Computed values

SiAsH (P2₁3) by r2SCAN+rVV10 => magnetic moment 0.00 μB per atom
MgZrS2 (P63/mmc) by DFT-r2SCAN => magnetic moment 0.00 μB per atom
Sr₂ReTcO₆ (Fm-3m) by DFT-r2SCAN => magnetic moment 0.00 μB per atom
Hf2Os2Ir4B (Imm2) by DFT-r2SCAN => magnetic moment 0.00 μB per atom
Be11C4N2 (R-3m) by r2SCAN+rVV10 => magnetic moment 0.00 μB per atom
TlTmTe₂ (P6₃/mmc) by r2SCAN+rVV10 (remark: 4f moments left out) => magnetic moment 0.00 μB per atom
ThUBiN (P4/nmm) by DFT-r2SCAN => magnetic moment 0.00 μB per atom
KNiPt₄Si₃ (Cmcm) by DFT-r2SCAN => magnetic moment 0.00 μB per atom